DFT results

compound	space group	case	method	remark	result	experiment
cubic Ru₂ZrSi	Fm3̄m, No. 225	temperature: 300	Boltzmann equation in r²SCAN	-	mean lattice thermal conductivity in r2SCAN at 300 K 16.2 W/(m K); lattice thermal conductivity in its worst direction at 300 K by the Boltzmann equation in r2SCAN 16.15 W/(m K); ratio of the best direction's lattice thermal conductivity to the worst's at 300 K by the Boltzmann equation in r2SCAN 1.00; mean width of the phonons, as a share of their frequency, at 300 K by the Boltzmann equation in r2SCAN 0.59 %; share of the lattice thermal conductivity that is tunnelling between modes at 300 K by the Boltzmann equation in r2SCAN 1.19 %	-
cubic BAs	F-43m	temperature: 300	Boltzmann equation in r²SCAN	-	mean lattice thermal conductivity in r2SCAN at 300 K 1415.0 W/(m K); lattice thermal conductivity in its worst direction at 300 K by the Boltzmann equation in r2SCAN 1415.01 W/(m K); ratio of the best direction's lattice thermal conductivity to the worst's at 300 K by the Boltzmann equation in r2SCAN 1.00; mean width of the phonons, as a share of their frequency, at 300 K by the Boltzmann equation in r2SCAN 0.03 %; share of the lattice thermal conductivity that is tunnelling between modes at 300 K by the Boltzmann equation in r2SCAN 0.04 %	thermal conductivity = 1000 W/(m K) (zincblende, single crystal, grown by chemical vapor transport)
rhombohedral TiTaRu₄AlSi	R3m, No. 160	temperature: 300	Boltzmann equation in r²SCAN	without scattering by electrons	mean lattice thermal conductivity in r2SCAN at 300 K 15.6 W/(m K); lattice thermal conductivity in its worst direction at 300 K by the Boltzmann equation in r2SCAN 13.09 W/(m K); ratio of the best direction's lattice thermal conductivity to the worst's at 300 K by the Boltzmann equation in r2SCAN 1.28	-
GeN	Cmc21	temperature: 300	Boltzmann equation in r²SCAN	-	mean lattice thermal conductivity in r2SCAN at 300 K 42.0 W/(m K); lattice thermal conductivity in its worst direction at 300 K by the Boltzmann equation in r2SCAN 23.25 W/(m K); ratio of the best direction's lattice thermal conductivity to the worst's at 300 K by the Boltzmann equation in r2SCAN 2.21; mean width of the phonons, as a share of their frequency, at 300 K by the Boltzmann equation in r2SCAN 0.39 %; share of the lattice thermal conductivity that is tunnelling between modes at 300 K by the Boltzmann equation in r2SCAN 0.30 %	-